According to PBEsol, a sheet of InGaS2 (on the lattice of InGaSe2) has an electron effective mass of 0.20 m_0.
At the PBEsol level, RbKS3 [Cmc21] shows an electron effective mass of 0.60 m_0.
According to GLLB-SC, YScAlInN4 [Cm] has an electron effective mass of 0.27 m_0.
According to PBEsol+D3(BJ), NaCdHBr2 [Pmmm] (on the lattice of NaZnHBr2) has an electron effective mass of 0.57 m_0.
At the PBE+D3 level, ordered In0.4Al0.6As0.2Sb0.8 [Imm2] (with the lattice vectors of Ga2Al3AsSb4) (remark: doubtful) shows an electron effective mass of 0.15 m_0.
According to PBE+D3(BJ), Al2SeS [R3m] has an electron effective mass of 0.47 m_0.
At the r2SCAN+rVV10 level, ordered In0.5Ga0.5N [R-3m] shows an electron effective mass of 0.26 m_0.
At the mBJ level, Cu3Sc2AlO6 [C2/m] (remark: doubtful) shows an electron effective mass of 1.38 m_0.
According to LAK, Y2HfGeO7 [Cm] has an electron effective mass of 0.47 m_0.
At the PBEsol level, Ga5AlN6 [R3] (under uniaxial strain of +0.5% in the [0001] direction) shows an electron effective mass of 0.20 m_0.
According to vdW-DF-C09, SnGeN2 [Ima2] (-2.25% biaxial strain in the (001) plane) has an electron effective mass of 0.25 m_0.
According to GLLB-SC, a nanosheet of ordered In0.5Ga0.5S0.5Se0.5 (ε_biax = -1% in plane) has an electron effective mass of 0.25 m_0.
According to PBE, TiSiC2 [Pm] (remark: doubtful) has an electron effective mass of 0.83 m_0.
At the PBE level, In2Ga5AlN8 [P3m1] (+1.6% biaxial strain in the (0001) plane, other dimensions held) shows an electron effective mass of 0.11 m_0.
At the PBEsol level, cubic perovskite LaAlO3 shows an electron effective mass of 0.52 m_0.
According to PBE, a sheet of WMoO6 (+1.5% uniaxial strain along a shortest lattice vector, other dimensions held) has an electron effective mass of 0.54 m_0.
At the PBE level, argutite (GeO2) ((001)-plane biaxial strain: -1%) shows an electron effective mass of 0.24 m_0.
According to rSCAN, thenardite (Na2SO4) [Fddd] (+1.5% biaxial strain in the (001) plane) has an electron effective mass of 0.53 m_0.
At the r2SCAN level, InAlN2 [P-6m2] shows an electron effective mass of 0.16 m_0.
At the PBEsol level, ZrO2 [P42/nmc] (+3% strain along [110], no Poisson relaxation) shows an electron effective mass of 0.74 m_0.
At the PBE level, CaLaScO4 [I4mm] shows an electron effective mass of 0.80 m_0.
According to MS2, a nanosheet of MnI2 (uniaxial strain εxx = +2%, x ∥ shortest lattice vector) (remark: doubtful) has an electron effective mass of 0.96 m_0.
According to PBE+D3(BJ), ordered Ga0.5Al0.5N [P3m1] has an electron effective mass of 0.25 m_0.
At the PBE level, ordered Ba0.5Ca0.5SnO3 [P4/mmm] shows an electron effective mass of 0.13 m_0.
According to optB88-vdW, Sr2ZnWO6 [P21/c] (+1.5% uniaxial strain along [010], other dimensions held) (remark: doubtful) has an electron effective mass of 1.94 m_0.
At the rev-vdW-DF2 level, Ge2Sb2STe4 [R3m] shows an electron effective mass of 0.21 m_0.
According to GLLB-SC, ordered Hf0.75Zr0.25O2 [P-4m2] ((100)-plane biaxial strain: +2%) (remark: doubtful) has an electron effective mass of 1.30 m_0.
At the r2SCAN level, a nanosheet of Bi3SbTe6 (ε_biax = +0.8% in plane) shows an electron effective mass of 0.11 m_0.
When unstrained SiC (α, P63mc) is measured, the electron mass is 0.6 m_e (averaged effective mass). At the GFN1-xTB (tight binding) level, 8H-SiC [P63mc] (+1.6% uniaxial strain along [1-100], other dimensions held) shows an electron effective mass of 0.53 m_0.
At the rSCAN level, ordered ZnTe0.75S0.25 [P-43m] (-2.4% (001) biaxial strain, out-of-plane dimension fixed) shows an electron effective mass of 0.26 m_0.
At the PBEsol level, LaTaO4 [P2/c] (under uniaxial strain of -1% in the [001] direction) shows an electron effective mass of 1.56 m_0.
At the LDA level, ordered Zr0.5Ti0.5O2 [Pmn21] (+2% (001) biaxial strain, out-of-plane dimension fixed) shows an electron effective mass of 0.96 m_0.